According to HSE06 on r²SCAN+rVV10 geometries, Zn-Hf co-doped h-BN-like AlN (4.17% Zn, 4.17% Hf of cation sites), constrained to be planar (0 GPa, Al44Zn2Hf2N48 quasirandom supercell, single configuration) (remark: not checked against measurements) has a highest filled level relative to the wurtzite phase's (aligned at the anions) of 0.88 eV and a lowest empty level relative to the wurtzite phase's (aligned at the anions) of 0.20 eV.
At the harmonic transition-state theory on r²SCAN+rVV10//rev-vdW-DF2 level, SiF2N(CH3)2(ads) → SiFN(CH3)2(ads) + F(ads) on CoSi(100) with mixed Co/Si termination (remark: the same calculation in rev-vdW-DF2 missed its lab check on barriers; the slab's lower magnetic state isn't used) shows a log10 of the forward rate constant in s⁻¹ (200 °C) of 1.0, a log10 of the forward rate constant in s⁻¹ (300 °C) of 3.0, a log10 of the forward rate constant in s⁻¹ (400 °C) of 4.5 and a log10 of the backward rate constant in s⁻¹ (300 °C, per site at unit coverages) of 9.4.
According to RPBE//r²SCAN+rVV10, NH3 adsorbed on a full inhibitor layer of butanethiol (bound by BuSH → C4H9S* + ½ H2; 5.7 per nm²) on clean Ru(0001) surface (simulation cell cross-section 1.57 nm²) (remark: r2SCAN+rVV10 missed its lab check on layers' densities and losses; includes a rearrangement of the surface) has a molecular adsorption energy (negative if bound) of 0.83 eV.
At the DLPNO-CCSD(T)/CBS//B3LYP-D4 plus ωB97M-V/SMD solvation level, the wet-etch step in which aqueous F⁻ breaks the Si-Sn bond of the SiGeSn cluster model SiH3-SnH3 (3 extra explicit H2O, [etchant] = 1 M, associative pathway) (remark: this method missed its lab check; no saddle was found, so a constrained structure stands in for it) shows a Gibbs energy of the second transition state relative to the separated reactants (Si-Sn breaks, 25 °C) of 34.4 kJ/mol and a Gibbs energy of the third transition state relative to the separated reactants (Si-O forms, 25 °C) of 32.3 kJ/mol.
At the DD-RSH-CAM level, O_{Si} in silicon (remark: a further charge may be stable) shows a highest stable charge of 0.00 e and a lowest stable charge of -1 e.
According to binary-encounter-Bethe (BEB) theory on Hartree-Fock orbitals with an ωB97M-V threshold, gaseous GaCl(OiPr) (name: chloro(isopropoxo)gallium) (remark: not checked against measurements) has a total electron-impact ionization cross section at 10 eV of 0.144 Å², a total electron-impact ionization cross section at 12 eV of 0.354 Å², a total electron-impact ionization cross section at 15 eV of 1.62 Å², a total electron-impact ionization cross section at 20 eV of 4.85 Å², a total electron-impact ionization cross section at 30 eV of 9.63 Å² and a total electron-impact ionization cross section at 50 eV of 13.8 Å².
According to optB88-vdW//rev-vdW-DF2, the dissociation of adsorbed SiCl3F into adsorbed SiCl3 and F on Mo/Si-terminated tetragonal MoSi2(110) (remark: not checked against measurements) has a reaction energy (each species adsorbed separately) of 0.39 eV.
According to LC-ωPBE-D3(BJ)/SMD//B3LYP-D4 with no outer waters and a literature proton hydration energy, the aqueous-phase conversion of [TeOF3(OH)2]⁻ to [TeO2F3(OH)]²⁻ with release of H⁺ (remark: the same calculation in ωB97M-V/SMD missed its lab check; the method's mean absolute error on like measurements is 4.1 log units) has a pKa at 25 °C of 10.9.
At the hybrid DFT (HSE06) level, wurtzite GaN co-doped with Mg (25% of cation sites) and Zr (25% of cation sites) (zero stress, one Ga24Mg12Zr12N48 special quasirandom structure (SQS), single-domain) (remark: not checked against measurements) shows a piezoelectric constant e33 of 2.67 C/m², a piezoelectric constant e31 of -0.49 C/m², a piezoelectric constant e15 of -0.24 C/m² and a piezoelectric constant e31,f of a clamped film of -2.24 C/m².
At the harmonic transition-state theory on optB88-vdW//rev-vdW-DF2 level, (CH3)2NNH2* → CH3N(CH2)NH2* + H* on the Mo/N-terminated β-Mo2N(001) surface (remark: the same calculation in rev-vdW-DF2 missed its lab check on barriers) shows a log10 of the forward rate constant in s⁻¹ (200 °C) of 6.3, a log10 of the forward rate constant in s⁻¹ (300 °C) of 7.3, a log10 of the forward rate constant in s⁻¹ (400 °C) of 8.1, a log10 of the backward rate constant in s⁻¹ (300 °C, per site at unit coverages) of 2.4 and a log10 of the reaction probability per collision from the gas (300 °C) of 0.0.
At the r²SCAN-D4//ωB97X-D3(BJ) level, the gas-phase ion-pair formation e⁻ + SnHMe3 → SnHMe2⁺ + CH3⁻ + e⁻ (remark: not checked against measurements) shows a thermochemical threshold energy at 0 K of 9.58 eV.
According to r²SCAN ΔSCF, V_{Mg} in magnesium oxide (charge -2, atom: O with 5 Mg at 1.98 to 2.05 Å, 2.2 Å from the defect) (remark: such values missed their lab check) has a core-level O 1s binding-energy shift (relative to the perfect crystal) of -1.48 eV, an initial-state part of the O 1s shift (relative to the perfect crystal) of -1.57 eV and a final-state (screening) part of the O 1s shift (relative to the perfect crystal) of 0.09 eV.